First-principles data

With MACE-MPA-0 (machine-learned potential), we obtain for In3Sn [Cm, No. 8] (remark: doubtful: it relaxed to a cell whose proportions differ from the given one's by over 8%) a V/N of 30.8 Å³ per atom.